With GGA-PBEsol, we obtain for TiNbSi2 (Immm) (+0.5% biaxial strain in the (001) plane) a lattice parameter a of 3.554 Å, a b lattice parameter of 4.497 Å, a lattice parameter c of 7.466 Å, a density ρ of 5.480 g cm⁻³, an average nearest-neighbor distance of 2.565 Å and a shortest Si–neighbor distance in the first coordination shell of 2.553 Å.